Calculated properties

GeO4W (Cmmm, no. 65)
functional: DFT-HSE06
calculated VBM–CBM gap: 1.34 eV

Ba3SnO (Imma), (001) surface
functional: r2SCAN+rVV10
electron work function: 1.74 eV

tungsten iron boride W3FeB3 (Cmcm, no. 63), (113) face
functional: DFT-r2SCAN
specific surface energy: 3.02 J/m2

lithium zinc sulfide Li2ZnS2 (P42/nmc, no. 137)
functional: DFT-r2SCAN
interband spacing to the next-higher band at the electron band edge: 0.44 eV
minimum splitting between the top two valence bands near the VBM: 0.00 eV
mh* along the lightest direction: 1.11 m_e
largest principal effective mass of holes: 1.15 m_e
energy separation between the VBM and the opposite-spin valence band edge: 0.00 eV
energy separation between the highest and second-highest valence bands at the VBM k-point: 0.00 eV